According to r2SCAN, Sr3Au4 [Immm, no. 71] has an elastic constant (C44) of 17.3 GPa, an elastic constant (C55) of 14.0 GPa and an elastic constant (C66) of 28.9 GPa.
According to r2SCAN+rVV10, GeAsTe [Pnna, no. 52] has an elastic constant (C44) of 4.2 GPa, an elastic constant (C55) of 9.5 GPa and an elastic constant (C66) of 39.8 GPa.
At the r2SCAN level, Ca5Sn2N6 [C2/m, no. 12] shows an elastic constant (C11) of 140 GPa, an elastic constant (C12) of 43.7 GPa, an elastic constant (C13) of 47.7 GPa, an elastic constant (C22) of 163 GPa, an elastic constant (C23) of 37.7 GPa and an elastic constant (C33) of 173 GPa.
At the r2SCAN level, Sc4TiCo5 [P4/mmm, no. 123] shows an elastic constant (C11) of 216 GPa, an elastic constant (C12) of 57.0 GPa, an elastic constant (C13) of 59.6 GPa, an elastic constant (C33) of 213 GPa, an elastic constant (C44) of 66.5 GPa and an elastic constant (C66) of 65.9 GPa.
According to r2SCAN+U, La3Mo2O10 [P1] has an elastic constant (C44) of 41.1 GPa, an elastic constant (C55) of 50.8 GPa, an elastic constant (C66) of 54.9 GPa, an elastic constant (C14) of 3.4 GPa, an elastic constant (C15) of -5.4 GPa and an elastic constant (C16) of -9.2 GPa.
At the r2SCAN+U level, MgTiSn(PO4)3 [R3c] shows an elastic constant (C11) of 234 GPa, an elastic constant (C12) of 116 GPa, an elastic constant (C13) of 83.5 GPa, an elastic constant (C33) of 171 GPa, an elastic constant (C44) of 51.1 GPa and an elastic constant (C14) of -1.7 GPa.
According to r2SCAN, YZnIn2 [P4/mmm, no. 123] has an elastic constant (C11) of 120 GPa, an elastic constant (C12) of 38.5 GPa, an elastic constant (C13) of 40.7 GPa, an elastic constant (C33) of 123 GPa, an elastic constant (C44) of 50.5 GPa and an elastic constant (C66) of 49.1 GPa.
At the r2SCAN level, Ca2NiAgN [P4/mmm, no. 123] shows an elastic constant (C11) of 134 GPa, an elastic constant (C12) of 25.0 GPa, an elastic constant (C13) of 43.5 GPa, an elastic constant (C33) of 236 GPa, an elastic constant (C44) of 34.2 GPa and an elastic constant (C66) of 25.6 GPa.
According to r2SCAN+rVV10, C17H9Cl2NO3Pb [P-1, no. 2] has an elastic constant (C45) of -3.9 GPa, an elastic constant (C46) of -3.8 GPa and an elastic constant (C56) of 3.3 GPa.
At the r2SCAN level, Sc2Pd3Si [P63/mmc] shows an elastic constant (C11) of 258 GPa, an elastic constant (C12) of 88.8 GPa, an elastic constant (C13) of 92.1 GPa, an elastic constant (C33) of 270 GPa and an elastic constant (C44) of 38.9 GPa.
According to r2SCAN+rVV10, C7H13ClOPdS [P-1, no. 2] has an elastic constant (C24) of 2.1 GPa, an elastic constant (C25) of 1.9 GPa, an elastic constant (C26) of -1.0 GPa, an elastic constant (C34) of 0.0 GPa, an elastic constant (C35) of 1.3 GPa and an elastic constant (C36) of 0.8 GPa.
According to r2SCAN, ZnIn4 [I4/mmm] has an elastic constant (C11) of 55.1 GPa, an elastic constant (C12) of 38.9 GPa, an elastic constant (C13) of 40.5 GPa, an elastic constant (C33) of 51.6 GPa, an elastic constant (C44) of 2.3 GPa and an elastic constant (C66) of 5.0 GPa.